According to r²SCAN with HSE06 band edges, Ag$_{\mathrm{Ba}}$ in rhombohedral BaTiO$_3$ (remark: this method missed its lab check) has a highest stable charge state of 1 e and a lowest stable net charge of -1 e.
According to r²SCAN with HSE06 band edges, Si on Zn's site in Zn4SeS3 (P-43m) (an ordered alloy) (remark: a further charge may be stable) has a highest stable charge state of 2 e and a lowest stable net charge of 0.00 e.